First-principles data

Formula; Space group; System; Functional; Remark; Np↑ − Np↓ in the atom's PAW sphere [electrons]
β-trisilicon tetranitride; P63/m; H–Ge defect pair (H_{i}–Ge_{Si}), charge 0, spin 1/2, about Cs symmetry, nucleus: N with 2 Si at 1.72 to 1.73 Å and 1 Ge at 1.88 Å, 1.88 Å from the atom with the most spin, mean of 2 alike; HSE06; this charge is never the stable one; 0.050